First-principles data

According to HSE06, In2PBi in I-42d has a mean atomic volume of 31.3 Å^3/atom.
Experiment gives SrC6 (P63/mmc) a band gap of 0 eV (a metal, no gap). At the HSEsol level, SrC6 in R-3m shows a theoretical VBM–CBM gap of 0.00 eV.
At the r²SCAN level, Cd3S2Se4Zn3 in Cm, no. 8 shows a directionally averaged hole effective mass (harmonic mean) of 0.359 mₑ.
At the PBEsol level, 4H-Ag in P63/mmc (+2% biaxial strain in the (0001) plane, other dimensions held) (remark: without LO-TO splitting) shows a highest phonon wavenumber at q = 0 (without LO–TO splitting) of 167 1/cm.
According to PBEsol, C2Ta3V in Pm, no. 6 (remark: without LO-TO splitting) has a highest phonon wavenumber at q = 0 (without LO–TO splitting) of 719 1/cm.
According to HSE06, CHfInTi2 in P4/mmm, no. 123 has an incompressibility of 160 GPa.
According to HSE06, K2SeSnTe3Zn in Cm, no. 8 has a theoretical VBM–CBM gap of 0.68 eV.
At the PET-OMAD-S (machine-learned potential) level, Sn2SeS3 in R-3m shows a mean atomic volume of 23.7 Å^3/atom.
At the M05-2X level, Sc3AlN4 in Cmmm (-1% biaxial strain in the (001) plane) shows a theoretical minimum direct band gap of 4.087 eV.
According to HSE06+D3(BJ), SSe3SnZr in Cm, no. 8 has a theoretical VBM–CBM gap of 1.13 eV.
According to EV93, HI2Rb in I4/mcm, no. 140 (same cell size and shape as CsHI2) has an average ε∞ of 2.929, a static refractive index n(0) averaged over directions of 1.712 and a refractive index difference ne − no of -0.240.
According to rVV10, S3SeVW in P3m1, no. 156 (same cell size and shape as TaWS3Se) (remark: without LO-TO splitting) has a highest phonon wavenumber at q = 0 (without LO–TO splitting) of 392 1/cm.